{"formula": "Nb2W6Mo3", "sg": "C2/m", "case": "(110) surface, 4.4 Å film", "xc": "HSE06 hybrid DFT", "vacuum work function [eV]": 4.29}